At the PET-MAD-S 1.6 (machine-learned potential) level, zinc-blende InSb (F-43m) shows an energy of formation of -0.24 eV/atom. As measured, it has a formation enthalpy of -30.5 kJ/mol, or -0.158 eV/atom (298.15 K). At the hybrid DFT (HSE06) level, Au2AgPd2Zn2 (C2/m) shows an energy of formation of -0.34 eV/atom.